formula & symmetry & system & functional & remark & result & experimental value \\
\hline
monoclinic ordered GeS0.5Se0.5 & P21/m & isolated sheet, thickness 1 layer & LAK & - & electron affinity 3.05 eV & - \\
tetragonal KFe2As2 & I4/mmm & - & PBE & - & density of states within about 0.2 eV of the Fermi energy 0.817 states/eV per atom; electron spin polarization in an energy window around E_F -67.15 %; maximum local spin moment 0.887 μ_B & - \\
triclinic Al8C3Si3 & P-1 & v_Si^× defect (8-fold site), 28 atoms per supercell, pure elements as reference & PBEsol+D3 & doubtful: it includes the strain energy of another functional's geometry & formation energy 0.44 eV & - \\
quartz (silica) & P3221 & (0001) face, 11.0 Å slab & r2SCAN+D4 & - & ionisation energy 8.73 eV & SiO2 (amorphous): ionisation energy = 9.4 eV \\
rhombohedral Pb2HfTiO6 & R3m & - & MACE-MPA-0 (machine-learned potential) & - & elastic stiffness c11 151.5 GPa; elastic stiffness c12 177.7 GPa; elastic stiffness c13 64.28 GPa; elastic stiffness c33 197.5 GPa; elastic stiffness c44 -190.5 GPa & - \\
Ga3As2Sb & P3m1 & (11-20) surface, 8.2 Å film & PBEsol & - & ionisation energy 4.82 eV & - \\
chalcopyrite copper indium sulfide(110) & - & 5.8 Å slab & HSE03 & - & ionisation energy 5.80 eV & CuInS2 (I-42d): ionisation energy = 5.05 eV \\
rhombohedral GST124 & R3m & P_Te defect (next to 3 Sb), 1 of 16 replaced & LDA & doubtful: it includes the strain energy of another functional's geometry & substitutional energy 0.46 eV & - \\
monoclinic Ta2NbGe3Si3(001) & C2 & 13.4 Å slab & LDA & doubtful: it includes the strain energy of another functional's geometry & surface energy 2.46 J/m^2 & - \\
AlGa2B3N6 & Cm & (010) surface, 12.9 Å film & PET-MAD-S 1.6 (machine-learned potential) & doubtful: the cells may differ in a second way, such as a distortion that only some of them made, so their differences needn't come from the stated change & surface energy 0.31 J/m^2 & - \\
orthorhombic B5N2P3(010) & Imm2 & 22.2 Å slab & PBE+D3(BJ) & - & calculated bandgap energy 0.00 eV & - \\
orthorhombic ordered Hf0.25Zr0.75O2 & Amm2 & Nb_Zr defect (site 2 of 2), 1 of 6 replaced & PBE & - & cell spin magnetic moment 1 μ_B; maximum local spin moment 0.710 μ_B & - \\
trigonal Al6AsP5 & P31m & - & SevenNet-l3i5 (machine-learned potential) & - & polycrystalline shear modulus in the Voigt-Reuss-Hill approximation 39.23 GPa; Hill-averaged Young's modulus 101.6 GPa; highest zone-center phonon frequency of the computed cell 410.6 1/cm; alloy formation enthalpy from the P63mc parent compounds AlP and AlAs -0.814 meV per atom & - \\
monoclinic Si2CO6 & C2 & - & LDA & - & static dielectric constant ε_0 5.6 & - \\
AlCo3 & Pm-3m & - & PBEsol & - & density of states within about 0.4 eV of the Fermi energy 1.401 states/eV per atom; electron spin polarization in an energy window around E_F -74.41 %; maximum local spin moment 1.347 μ_B & - \\
Pt2Al3 & P-3m1 & (0001) surface, 10.5 Å film & PBEsol & - & E_vac − E_F 4.20 eV & - \\